Task: estimate the r²SCAN result for the (11-22) facet of Mg3 Sc2 Sn3 in P6<sub>3</sub>/mcm.
Answer: surface energy γ 0.85 J m-2

Task: estimate the r²SCAN result for the (111) surface of Ni2ZnGe3 in Pn-3m (no spin).
Answer: surface energy γ 1.04 J m-2

Q: What does r²SCAN+rVV10 give for the (10-12) surface of Y5Ge3 in P63/mcm?
A: The surface energy γ is 1.32 J m-2.

Q: What does r²SCAN+rVV10 give for the (11-1) facet of Ac2 Mg1 Te6 Zr1 in P2<sub>1</sub>/c?
A: The surface energy γ is 0.62 J m-2.

Q: What does r²SCAN+U give for the (11-20) facet of Be3 Co1 Cu1 O5 in P6<sub>3</sub>mc (spin-restricted)?
A: The surface energy γ is 1.69 J m-2.

Q: What does LDA give for the (001) facet of Au3 Pd1 Y2 in P4mm?
A: The surface energy γ is 1.56 J m-2.

Q: What does GGA-PBEsol give for the (101) surface of W4BeB4 in Cmcm?
A: The surface energy γ is 2.73 J m-2.

Q: What does r²SCAN give for the (20-21) surface of BeAl2C2 in P63/mmc (remark: may be polar)?
A: The surface energy γ is 1.77 J m-2.

Task: estimate the r²SCAN result for the (211) surface of Sn3As2O in Cm.
Answer: surface energy γ 0.27 J m-2

Q: What does r²SCAN give for the (112) facet of Ca1 P1 Rh2 Zn1 in P4/nmm?
A: The surface energy γ is 1.09 J m-2.

Q: What does r²SCAN give for the (001) facet of Ga3 Mg3 Ni1 in C2/m (spin-restricted)?
A: The surface energy γ is 0.89 J m-2.

Task: estimate the r²SCAN result for the (10-10) facet of Cu8 Ge3 Ni1 in P6<sub>3</sub> (spin-restricted).
Answer: surface energy γ 1.24 J m-2

Q: What does r²SCAN give for the (100) facet of Ge3 Re5 in I4/mcm (remark: perhaps lowered by a distortion)?
A: The surface energy γ is 1.22 J m-2.

Q: What does r²SCAN give for the (131) facet of N4 O1 Si1 Th1 Y2 in Cmc2<sub>1</sub>?
A: The surface energy γ is 1.22 J m-2.

Q: What does r²SCAN give for the (103) facet of Fe2 Si2 Sm1 in I4/mmm?
A: The surface energy γ is 1.55 J m-2.

Task: estimate the r²SCAN result for the (111) facet of Ge3 O13 Ta2 Zn2 in P-1.
Answer: surface energy γ 1.09 J m-2

Task: estimate the r²SCAN result for the (11-20) facet of Ga2 Ni2 Si1 in P3m1 (spin-restricted).
Answer: surface energy γ 1.16 J m-2

Q: What does r²SCAN give for the (12-2) surface of Ti14Nb5O4N17 in P-1?
A: The surface energy γ is 1.40 J m-2.

Task: estimate the r²SCAN result for the (011) facet of C21 Sc17 Ta4 Ti4 in P-1.
Answer: surface energy γ 2.17 J m-2

Q: What does r²SCAN give for the (121) surface of ZrWMo in Imma?
A: The surface energy γ is 2.92 J m-2.

Q: What does r²SCAN give for the (102) facet of Ba1 F1 Mg1 Sb1 in P4/nmm?
A: The surface energy γ is 0.47 J m-2.

Task: estimate the r²SCAN+rVV10 result for the (310) facet of luzonite-type In<sub>0.25</sub>Ga<sub>0.75</sub>As.
Answer: surface energy γ 0.93 J m-2

Q: What does r²SCAN give for the (20-25) surface of Zr2Fe3Ni in R-3m?
A: The surface energy γ is 2.47 J m-2.

Task: estimate the GGA-PBEsol result for the (0001) surface of Ge3Se5 in P-3m1.
Answer: surface energy γ 0.06 J m-2

Q: What does r²SCAN give for the (01-12) facet of Hf1 N3 Sc2 in P-3m1?
A: The surface energy γ is 1.52 J m-2.

Q: What does LDA give for the (10-17) facet of Re1 W3 Zr2 in R-3m?
A: The surface energy γ is 3.41 J m-2.

Task: estimate the r²SCAN+rVV10 result for the (130) surface of Ba4Zn5As4O3 in C2221.
Answer: surface energy γ 0.86 J m-2

Q: What does r²SCAN give for the (100) facet of barium indate in Pbam?
A: The surface energy γ is 0.96 J m-2.

Q: What does r²SCAN give for the (110) facet of Ir1 Nb1 Si1 in F-43m?
A: The surface energy γ is 2.61 J m-2.

Q: What does r²SCAN give for the (110) facet of ordered CdTe<sub>0.75</sub>S<sub>0.25</sub> in I-42m?
A: The surface energy γ is 0.30 J m-2.

Q: What does r²SCAN+rVV10 give for the (100) facet of realgar (arsenic(II) sulfide)?
A: The surface energy γ is 0.17 J m-2.

Q: What does r²SCAN+D4 give for the (023) surface of BSe in Cmc21 (remark: perhaps lowered by a distortion)?
A: The surface energy γ is 0.33 J m-2.